{"formula": "5-layer stack of WSe2 in AbA BaB CbC BcB CbC stacking", "case": "stacking written from the bottom layer up, anion sites capitalized", "xc": "r2SCAN+rVV10", "remark": "not checked against measurements", "mean electrostatic potential at layer 2's atoms minus layer 1's (from the bottom) [mV]": 7.9, "electron transfer upward from layer 1 to layer 2 [×10¹² cm⁻²]": -0.08, "mean electrostatic potential at layer 3's atoms minus layer 2's (from the bottom) [mV]": 47.5, "electron transfer upward from layer 2 to layer 3 [×10¹² cm⁻²]": -1.44, "mean electrostatic potential at layer 4's atoms minus layer 3's (from the bottom) [mV]": 0.2, "electron transfer upward from layer 3 to layer 4 [×10¹² cm⁻²]": 0.02}
{"formula": "few-layer MoS2 (5 layers, stacked AbA CaC AbA CaC AbA)", "case": "stacking written from the bottom layer up, anion sites capitalized", "xc": "LDA", "remark": "not checked against measurements", "mean electrostatic potential at layer 2's atoms minus layer 1's (from the bottom) [mV]": 94.9, "mean electrostatic potential at layer 3's atoms minus layer 2's (from the bottom) [mV]": -78.8, "mean electrostatic potential at layer 4's atoms minus layer 3's (from the bottom) [mV]": 78.8, "mean electrostatic potential at layer 5's atoms minus layer 4's (from the bottom) [mV]": -94.9}
{"formula": "a 5-layer stack of BN in Ab Ba Ac Ca Ac stacking", "case": "sites lettered from the bottom, anions in capitals", "xc": "optB86b-vdW", "remark": "not checked against measurements", "mean electrostatic potential at layer 2's atoms minus layer 1's (from the bottom) [mV]": 25.9, "mean electrostatic potential at layer 3's atoms minus layer 2's (from the bottom) [mV]": 141.9, "mean electrostatic potential at layer 4's atoms minus layer 3's (from the bottom) [mV]": 3.6, "mean electrostatic potential at layer 5's atoms minus layer 4's (from the bottom) [mV]": -23.7}
{"formula": "4-layer WS2 with AbA BcB CbC AcA stacking", "case": "stacking written from the bottom layer up, anion sites capitalized", "xc": "HSE06 on r2SCAN+rVV10 geometries", "remark": "not checked against measurements", "mean electrostatic potential at layer 2's atoms minus layer 1's (from the bottom) [mV]": -42.2, "mean electrostatic potential at layer 3's atoms minus layer 2's (from the bottom) [mV]": 0.0, "mean electrostatic potential at layer 4's atoms minus layer 3's (from the bottom) [mV]": 42.2}